{"compound": "ordered Sn0.5Ge0.5S0.25Se0.25Te0.5", "space_group": "Pm, no. 6", "system": "2:2 superlattice", "method": "DFT-LDA", "hole effective mass (harmonic mean over directions) [m_0]": 0.219, "G_H [GPa]": 22.16, "Young's modulus E in the Hill approximation [GPa]": 55.99, "max. Γ phonon freq. (computed cell) [cm^-1]": 262.4, "ν (Hill average)": 0.264}
{"compound": "TiVSiGe", "space_group": "Pmmm, no. 47", "system": "2:2 superlattice", "method": "r²SCAN", "avg. distance from Ge to its 12 NNs [Å]": 2.776}